Calculated properties

formula & space group & method & result \\
\hline
lanthanum indium selenide LaInSe3 & R3m & r²SCAN+D3(BJ) & computed smallest direct gap 0.895 eV \\
TaVNi4 & Pmmn & PET-OMat-S (machine-learned potential) & lowest optical phonon at the zone centre (negative if imaginary) 93.65 cm⁻¹ \\